First-principles data

Task: estimate the r²SCAN+D3(BJ)-ATM result for intermetallic W₂NbIr (Ama2, #40).
Answer: density of states within about 0.2 eV of the Fermi level 0.925 states/eV per atom

Q: What does GGA-PBEsol give for TiVW2 (P4/mmm)?
A: The density of states within about 0.2 eV of the Fermi level is 1.236 states/eV per atom, the mean Fermi velocity is 4.443 10⁵ m/s, the Drude plasma energy (mean over directions) is 7.625 eV, the Drude plasma energy (in the basal plane) is 7.778 eV, the Drude plasma energy (along c) is 7.308 eV and the resistivity times mean free path, ρλ (mean over directions) is 4.790 10⁻¹⁶ Ω m².

Task: estimate the r²SCAN result for intermetallic TaRh₃ (P6₃/mmc, #194) (on the lattice of WRh3).
Answer: density of states within about 0.2 eV of the Fermi level 0.625 states/eV per atom

Q: What does GGA-PBEsol give for the zirconium tantalum aluminum carbide ZrTaAlC (P6₃mc, #186) (on the lattice of TiTaAlC)?
A: The density of states within about 0.2 eV of the Fermi level is 0.287 states/eV per atom.

Task: estimate the LDA result for TaNiGe (P63mc).
Answer: density of states within about 0.2 eV of the Fermi level 0.491 states/eV per atom

Task: estimate the r²SCAN+SOC result for WMoIrCo (Pmmm).
Answer: density of states within about 0.2 eV of the Fermi level 0.516 states/eV per atom and mean Fermi velocity 6.060 10⁵ m/s

Q: What does r²SCAN give for CoNiSn2 (P-3m1)?
A: The density of states within about 0.2 eV of the Fermi level is 0.581 states/eV per atom, the mean Fermi velocity is 5.904 10⁵ m/s, the Drude plasma energy (mean over directions) is 6.096 eV, the Drude plasma energy (in the basal plane) is 6.728 eV, the Drude plasma energy (along c) is 4.577 eV and the resistivity times mean free path, ρλ (mean over directions) is 8.739 10⁻¹⁶ Ω m².

Task: estimate the r²SCAN result for WAl2Cu (P4/mmm).
Answer: density of states within about 0.2 eV of the Fermi level 0.453 states/eV per atom

Q: What does r²SCAN+rVV10 give for intermetallic TiMn₂Ga (Fm3̄m, #225) (+2.4% biaxial strain in the (001) plane, other dimensions held) (remark: doubtful)?
A: The density of states within about 0.2 eV of the Fermi level is 0.707 states/eV per atom, the mean Fermi velocity is 4.157 10⁵ m/s, the spin polarisation near the Fermi level is -30.75 %, the largest spin moment on one atom is 3.370 μB, the energy relative to the unstrained cell is 9.567 meV/atom and the mean in-plane stress, positive in tension is 4.356 GPa.

Task: estimate the r²SCAN result for kotulskite (PdTe) (P6₃/mmc, #194) (-0.5% biaxial strain in the (0001) plane).
Answer: density of states within about 0.2 eV of the Fermi level 0.515 states/eV per atom, mean Fermi velocity 5.772 10⁵ m/s, energy relative to the unstrained cell 0.547 meV/atom and mean in-plane stress, positive in tension -0.785 GPa

Q: What does r²SCAN+SOC give for PbGeTe4 (I422) (-0.5% biaxial strain in the (001) plane)?
A: The density of states within about 0.2 eV of the Fermi level is 0.149 states/eV per atom, the energy relative to the unstrained cell is 0.451 meV/atom and the mean in-plane stress, positive in tension is -0.448 GPa.

Q: What does r²SCAN give for the titanium chromium carbide Ti₂Cr₂C₃ (C2/m, #12)?
A: The density of states within about 0.2 eV of the Fermi level is 0.641 states/eV per atom.

Task: estimate the LDA result for Cr₂SiMoC₄ (P3m1, #156).
Answer: density of states within about 0.2 eV of the Fermi level 0.617 states/eV per atom, spin polarisation near the Fermi level 22.74 % and largest spin moment on one atom 2.008 μB

Q: What does r²SCAN+D3(BJ) give for the titanium selenide TiSe₂ (R3m, #160)?
A: The density of states within about 0.2 eV of the Fermi level is 0.507 states/eV per atom and the mean Fermi velocity is 1.374 10⁵ m/s.

Q: What does WC give for intermetallic CaCu (Cmcm, #63) (on the lattice of SrCu)?
A: The density of states within about 0.2 eV of the Fermi level is 0.564 states/eV per atom and the mean Fermi velocity is 5.405 10⁵ m/s.

Q: What does TM give for intermetallic MnFePtGa (F4̄3m, #216)?
A: The density of states within about 0.2 eV of the Fermi level is 0.662 states/eV per atom, the mean Fermi velocity is 1.986 10⁵ m/s, the spin polarisation near the Fermi level is 66.58 % and the largest spin moment on one atom is 3.012 μB.